DFT (LDA) run on wurtzite AlN doped with 27.1% Sc on the cation sites, σ = 0, monodomain, single SQS configuration, Al35Sc13N48 finished: elastic constant C11 = 323 GPa, elastic constant C12 = 155 GPa, elastic constant C13 = 138 GPa, elastic constant C33 = 223 GPa, elastic constant C44 = 102 GPa
DFT (r2SCAN) run on polar orthorhombic (Pca21) HfO2 with Al on 6.25% of the cation sites and Ta on 6.25% of the cation sites, stress-free, one quasi-random Hf28Al2Ta2O64 cell, single domain, axis 1 the long one and 3 along the polarization as counted from fluorite (remark: not checked against measurements) finished: elastic constant C11 = 306 GPa, elastic constant C22 = 401 GPa, elastic constant C33 = 403 GPa, elastic constant C23 = 130 GPa, elastic constant C13 = 82 GPa, elastic constant C12 = 115 GPa
DFT (r2SCAN) run on wurtzite Ga0.75Sc0.25N doped with 4.17% Y on the cation sites, σ = 0, monodomain, single SQS configuration, Ga34Sc12Y2N48 (remark: not checked against measurements) finished: elastic constant C11 = 285 GPa, elastic constant C12 = 137 GPa, elastic constant C13 = 117 GPa, elastic constant C33 = 246 GPa, elastic constant C44 = 77 GPa
DFT (LDA) run on B-doped wurtzite AlN (8.33% of cations replaced), dopants in full columns along [0001], relaxed lattice, Al44B4N48 simulation cell, single ferroelectric domain (remark: not checked against measurements) finished: elastic constant C11 = 415 GPa, elastic constant C12 = 149 GPa, elastic constant C13 = 119 GPa, elastic constant C33 = 380 GPa, elastic constant C44 = 123 GPa
DFT (r2SCAN) run on wurtzite AlN with Ca on 16.7% of the cation sites and Hf on 16.7% of the cation sites, (0001) film at +1% biaxial strain, one quasi-random Al32Ca8Hf8N48 cell, single domain (remark: not checked against measurements) finished: elastic constant C11 = 264 GPa, elastic constant C12 = 122 GPa, elastic constant C13 = 110 GPa, elastic constant C33 = 206 GPa, elastic constant C44 = 89 GPa
DFT (PBEsol) run on noncentrosymmetric orthorhombic Pca2₁ polymorph of Hf0.5Zr0.5O2, Hf16Zr16O64 SQS (one configuration), (101) film, in-plane strain -2% biaxial, single domain, long axis labelled 1, polarization axis labelled 3 with its sense taken from the fluorite parent (remark: not checked against measurements) finished: elastic constant C11 = 418 GPa, elastic constant C22 = 379 GPa, elastic constant C33 = 378 GPa, elastic constant C23 = 134 GPa, elastic constant C13 = 132 GPa, elastic constant C12 = 180 GPa
DFT (r2SCAN) run on wurtzite ZnO co-doped with Li (8.33% of cation sites) and Al (8.33% of cation sites), σ = 0, monodomain, single SQS configuration, Zn40Li4Al4O48 (remark: not checked against measurements) finished: elastic constant C11 = 197 GPa, elastic constant C12 = 114 GPa, elastic constant C13 = 97 GPa, elastic constant C33 = 192 GPa, elastic constant C44 = 39 GPa
DFT (r2SCAN) run on wurtzite GaN with Zn on 8.33% of the cation sites and Nb on 4.17% of the cation sites, stress-free, one quasi-random Ga42Zn4Nb2N48 cell, single domain (remark: not checked against measurements) finished: elastic constant C11 = 337 GPa, elastic constant C12 = 130 GPa, elastic constant C13 = 100 GPa, elastic constant C33 = 364 GPa, elastic constant C44 = 90 GPa
DFT (PBEsol) run on wurtzite GaN with Er on 8.33% of the cation sites, stress-free, one quasi-random Ga44Er4N48 cell, single domain (remark: not checked against measurements) finished: elastic constant C11 = 307 GPa, elastic constant C12 = 128 GPa, elastic constant C13 = 104 GPa, elastic constant C33 = 317 GPa, elastic constant C44 = 82 GPa
DFT (r2SCAN) run on polar orthorhombic (Pca21) ZrO2 with Sr on 3.12% of the cation sites and compensating vacancies on 1.56% of the O sites, Zr31SrO63 SQS (one configuration), (001) film, in-plane strain -2% biaxial, single domain, long axis labelled 1, polarization axis labelled 3 with its sense taken from the fluorite parent (remark: not checked against measurements) finished: elastic constant C11 = 410 GPa, elastic constant C22 = 365 GPa, elastic constant C33 = 388 GPa, elastic constant C23 = 137 GPa, elastic constant C13 = 128 GPa, elastic constant C12 = 179 GPa
DFT (r2SCAN) run on polar orthorhombic (Pca21) HfO2 with Mn on 3.12% of the cation sites and compensating vacancies on 1.56% of the O sites, mechanically free, single Hf31MnO63 SQS, monodomain, long axis as 1, polarization as 3, sign of P taken from the fluorite reference (remark: not checked against measurements) finished: elastic constant C11 = 373 GPa, elastic constant C22 = 399 GPa, elastic constant C33 = 400 GPa, elastic constant C23 = 130 GPa, elastic constant C13 = 110 GPa, elastic constant C12 = 141 GPa
r²SCAN+rVV10 run on wurtzite AlN co-doped with Ca (8.33% of cation sites) and Zr (8.33% of cation sites), (0001) film, +2% epitaxial strain, one Al40Ca4Zr4N48 SQS supercell, single-domain state (remark: not checked against measurements) finished: elastic constant C11 = 303 GPa, elastic constant C12 = 119 GPa, elastic constant C13 = 112 GPa, elastic constant C33 = 243 GPa, elastic constant C44 = 109 GPa